First-principles data

α-cristobalite SiO2(101) with 4.9 Si-H per nm², recoil ejection of SiH from the surface, kick along the outward normal to the group SiH as a whole, which has 3 Si-O bonds to the surface and whose Si lies 1.35 Å below the highest atom, 1.63 nm² cell at 0 K, one trajectory after a recoil of 23.13 eV by r2SCAN molecular dynamics => magnetic moment summed over the atomic spheres of the SiH at 55.09 fs 0.01 Bohr magnetons, magnetic moment summed over the atomic spheres of the SiH at 69.96 fs 0.16 Bohr magnetons, magnetic moment summed over the atomic spheres of the SiH at 86.58 fs 0.21 Bohr magnetons
(110) face of silicon with one hydrogen atom bonded to each outermost atom, recoil ejection of SiH from the surface, 10.53 eV center-of-mass recoil of SiH along the outward normal, with its Si atom 1.22 Å below the highest atom and 3 Si-Si bonds to the substrate, cell area 1.25 nm², T = 0 K, one trajectory by r2SCAN molecular dynamics => magnetic moment summed over the atomic spheres of the SiH at 6.55 fs 0.00 Bohr magnetons, magnetic moment summed over the atomic spheres of the SiH at 13.41 fs 0.00 Bohr magnetons, magnetic moment summed over the atomic spheres of the SiH at 21.27 fs 0.20 Bohr magnetons, magnetic moment summed over the atomic spheres of the SiH at 29.22 fs 0.26 Bohr magnetons, magnetic moment summed over the atomic spheres of the SiH at 42.22 fs 0.19 Bohr magnetons, magnetic moment summed over the atomic spheres of the SiH at 55.64 fs 0.09 Bohr magnetons